DFT results

Formula & Symmetry & System & Theory & Thermoelectric power at 900 K and a carrier density of 1e+18 cm⁻³ [uV/K] & Thermoelectric power at 900 K and a carrier density of 1e+19 cm⁻³ [uV/K] & Thermoelectric power at 900 K and a carrier density of 1e+20 cm⁻³ [uV/K] & Thermoelectric power at 900 K and a carrier density of 1e+21 cm⁻³ [uV/K] \\
\hline
Ag$_2$Al$_2$GeO$_6$ & C2/m, monoclinic & holes in the valence band & r2SCAN with spin–orbit coupling & 767 & 569 & 370 & 173 \\